Calculated properties

Crystal, Case, Functional, Remark, Forward reaction barrier [eV], Energy of the transition state relative to the final state [eV], ΔE = E_final − E_initial [eV]
vacant O site near the boundary between non-crystalline SiO2 and non-crystalline InGaZnO4, "1.3 Å into the amorphous InGaZnO4 from interface 1, total charge +2, reaction: H in the O vacancy + H on a nearby anion → the vacancy + H2", r2SCAN, one path at one site in one model; not checked against measurements, 0.43, 0.07, 0.36